Simulation summary

La2Y3LuO9 (space group Cm), -3% biaxial strain in the (100) plane / r2SCAN / effective mass of electrons 1.18 m_e
Nb2W2S7Se (space group #156), under uniaxial strain of -3% in the [1-100] direction / MS2 / density of electronic states g(E) within roughly 0.4 eV on either side of the Fermi level 0.356 states/eV per atom
ordered Ge2.5Si0.5N4 (space group #6), external pressure of 10 GPa / PET-OMat-S (machine-learned potential) / volume 12 Å3/atom
TiVAl2 (space group #123) / PBEsol / heat of formation -0.3 eV per atom
Zn2GeSiN4 (space group #4) / PBEsol / min. Ge–1NN distance 1.844 Å / longest Ge bond length in the first coordination shell 1.864 Å
BiSbO4 (space group #65), biaxial ε_∥ = -1.6%, (001) plane / r²SCAN+SOC / hole effective mass (harmonic mean over directions) 0.672 m_e
Sc2Ge2Te5 (space group #164), biaxial ε_∥ = +1%, (11-20) plane / rev-vdW-DF2 / volume 29 Å3/atom
PbSi3C2Ge2 (space group Cm), +1% biaxial strain in the (001) plane / PBEsol / density of electronic states g(E) within roughly 0.2 eV on either side of the Fermi level 0.266 states/eV per atom / E(ε) − E(0) 1.853 meV per atom / average in-plane normal stress (+ tensile, − compressive) 1.686 GPa